Calculated properties

Task: estimate the DFT (r2SCAN) result for Nb11Al4 (P2/m).
Answer: density 7.19 g/cm³, energy above competing phases 30 meV/atom, cohesive energy 5.92 eV/atom and states at Fermi level 0.78 per eV per atom

Task: estimate the r2SCAN+rVV10 result for Bi₄InSe₇ (P3m1, #156).
Answer: density 7.14 g/cm³, energy above competing phases 5 meV/atom and cohesive energy 3.12 eV/atom

Task: estimate the DFT-PBEsol result for Zr₂₆FeP₂₇ (Fm3̄m, #225).
Answer: density 5.64 g/cm³, energy above competing phases 83 meV/atom and states at Fermi level 0.47 per eV per atom

Q: What does DFT (r2SCAN) give for Rh₂O₃ (R3̄c, #167) (ISPIN = 1)?
A: The density is 7.97 g/cm³ and the cohesive energy is 4.77 eV/atom.
Measurements on Rh2O3 (rhombohedral, R-3c) find a density of 8.2 g/cm³.